Calculations on a (010)-oriented orthorhombic ordered WGe₀.₅Si₁.₅ surface [Amm2, No. 38] (9.1 Å thick layer) with GGA-PBEsol yield a mean density of states in a window of roughly ±0.2 eV centred on E_F of 0.532 states/eV per atom.
Calculations on the (010) surface of Pd2GeSi [P21/m] (3.5 Å film) with GGA-PBEsol (remark: doubtful) yield a mean density of states in a window of roughly ±0.2 eV centred on E_F of 0.481 states/eV per atom.
With PW91, we obtain for a (001)-oriented tetragonal PdCu₃As₂ surface [P4̄m2, No. 115] (17.7 Å thick layer) a mean density of states in a window of roughly ±0.2 eV centred on E_F of 0.425 states/eV per atom.
With r²SCAN, we obtain for orthorhombic Ti₂NbCN₂ [Imm2, No. 44] a mean density of states in a window of roughly ±0.2 eV centred on E_F of 0.348 states/eV per atom.
Calculations on a (100)-oriented O'3-NaNiO₂ surface (10.1 Å thick layer) with GGA-PBEsol yield a mean density of states in a window of roughly ±0.2 eV centred on E_F of 0.239 states/eV per atom and a largest atomic spin magnetic moment of 0.691 Bohr magnetons.
With GGA-PBE, we obtain for a (112̄0)-oriented trigonal Nb₂CN surface [P3m1, No. 156] (9.9 Å thick layer) a mean density of states in a window of roughly ±0.2 eV centred on E_F of 0.575 states/eV per atom.
With rSCAN, we obtain for a (001)-oriented orthorhombic Ga surface [Cmce, No. 64] (11.6 Å thick layer) (remark: doubtful) a mean density of states in a window of roughly ±0.2 eV centred on E_F of 0.218 states/eV per atom.
Calculations on a (100)-oriented tetragonal FeNiTlS₂ surface [I4̄m2, No. 119] (5.5 Å thick layer) with GGA-PBE (remark: not the ground state) yield a mean density of states in a window of roughly ±0.2 eV centred on E_F of 0.514 states/eV per atom, a spin polarization near E_F of -31.12 % and a largest atomic spin magnetic moment of 0.480 Bohr magnetons.
Calculations on cubic Li₂AgSn [F4̄3m, No. 216] with r²SCAN+rVV10 yield a mean density of states in a window of roughly ±0.2 eV centred on E_F of 0.265 states/eV per atom and a mean magnitude of the group velocity on the Fermi surface of 10.20 10⁵ m/s.
Calculations on the (110) surface of PtInGa [F-43m] (4.4 Å film) with GGA-PBE (remark: doubtful) yield a mean density of states in a window of roughly ±0.2 eV centred on E_F of 0.555 states/eV per atom.
Calculations on a (100)-oriented tetragonal NbNiAl₂ surface [I4̄m2, No. 119] (9.4 Å thick layer) with r²SCAN yield a mean density of states in a window of roughly ±0.2 eV centred on E_F of 0.745 states/eV per atom.
With GGA-PBEsol, we obtain for a (001)-oriented monoclinic AgAl₃ surface [C2/m, No. 12] (4.8 Å thick layer) a mean density of states in a window of roughly ±0.2 eV centred on E_F of 0.367 states/eV per atom.
With DFT-LDA, we obtain for trigonal HfNbN₂ [P3̄m1, No. 164] a mean density of states in a window of roughly ±0.2 eV centred on E_F of 0.289 states/eV per atom.
With r²SCAN+rVV10, we obtain for Nb2Mo3 [C2/m] a mean density of states in a window of roughly ±0.2 eV centred on E_F of 0.519 states/eV per atom.
Calculations on the (010) surface of AuCuSn2 [Imm2] (10.5 Å film) with GGA-PBEsol yield a mean density of states in a window of roughly ±0.2 eV centred on E_F of 0.519 states/eV per atom.
Calculations on orthorhombic ordered NiGe₀.₅Si₀.₅ [Pmm2, No. 25] with GGA-PBE yield a mean density of states in a window of roughly ±0.2 eV centred on E_F of 0.305 states/eV per atom and a mean magnitude of the group velocity on the Fermi surface of 5.863 10⁵ m/s.
Calculations on a film, in (100) orientation, of ordered W₀.₅Mo₀.₅Si₂ (~8 Å slab cut parallel to {001} of the tetragonal parent structure, with Ge occupying the outermost Si sites) with PBE+SOC yield a mean density of states in a window of roughly ±0.2 eV centred on E_F of 0.596 states/eV per atom.
Calculations on a (001)-oriented tetragonal PdAu₂ surface [I4/mmm, No. 139] (18.1 Å thick layer) with GGA-PBEsol (remark: doubtful: the k-mesh, or the interpolation on it, may be too coarse) yield a mean density of states in a window of roughly ±0.2 eV centred on E_F of 0.409 states/eV per atom.
Calculations on a (100)-oriented tetragonal FeCoNi surface [I4mm, No. 107] (3.7 Å thick layer) with revPBE yield a mean density of states in a window of roughly ±0.2 eV centred on E_F of 1.135 states/eV per atom, a spin polarization near E_F of -72.82 % and a largest atomic spin magnetic moment of 2.943 Bohr magnetons.
With GGA-PBEsol, we obtain for the (11-20) surface of TiP [P63/mmc] (8.6 Å film) a mean density of states in a window of roughly ±0.2 eV centred on E_F of 0.685 states/eV per atom.
With RPBE, we obtain for a (110)-oriented B2 CoAl surface (16.2 Å thick layer) a mean density of states in a window of roughly ±0.2 eV centred on E_F of 0.485 states/eV per atom.
With GGA-PBEsol, we obtain for a (100)-oriented orthorhombic Nb₂C surface [Pnma, No. 62] (21.7 Å thick layer) a mean density of states in a window of roughly ±0.2 eV centred on E_F of 0.525 states/eV per atom.
With r²SCAN+SOC, we obtain for a (0001)-oriented hexagonal Lu surface [P6₃/mmc, No. 194] (13.4 Å thick layer) a mean density of states in a window of roughly ±0.2 eV centred on E_F of 2.118 states/eV per atom.
Calculations on a (110)-oriented CsCl-type TiRu surface (8.7 Å thick layer) with r²SCAN yield a mean density of states in a window of roughly ±0.2 eV centred on E_F of 0.636 states/eV per atom.